Calculated properties

r2SCAN+rVV10 predicts that the reaction Ga(C2H5)3(g) + H* → Ga(C2H5)2* + C2H6(g) (exchange with a surface group; the molecule's C atom bonds to the surface group's H atom, and the rest of the molecule stays on the surface) at a surface In atom on InN(0001):H (θ_H = 0.75 ML, cell area 1.30 nm²) has a R(C-H) in the transition-state geometry, new bond of 1.68 angstrom, a R(Ga-C) in the transition-state geometry, bond broken of 2.17 angstrom, a R(In-H) in the transition-state geometry, bond broken of 2.20 angstrom and a lower bound on ν_imag at the transition state of 1035 1/cm. r2SCAN+rVV10 predicts that the reaction CH3* + H* → CH4(g) (recombinative desorption) at two bonded surface atoms (Ga-CH3 and Sb-H) on otherwise unpassivated GaAs(110) surface (1.35 nm² simulation cell) has a R(C-H) in the transition-state geometry, new bond of 1.61 angstrom, a R(Ga-C) in the transition-state geometry, bond broken of 2.13 angstrom, a R(Sb-H) in the transition-state geometry, bond broken of 2.03 angstrom and a lower bound on ν_imag at the transition state of 1075 1/cm. r2SCAN+rVV10 predicts that the reaction CH3* + H* → CH4(g) (recombinative desorption) at an adatom and the nearest rest atom (Ge-CH3 and Sn-H) on otherwise clean Ge(111)-2×2 with adatoms (1.66 nm² cell) has a R(C-H) in the transition-state geometry, new bond of 1.64 angstrom, a R(Ge-C) in the transition-state geometry, bond broken of 2.43 angstrom, a R(Sn-H) in the transition-state geometry, bond broken of 1.92 angstrom and a lower bound on ν_imag at the transition state of 1179 1/cm.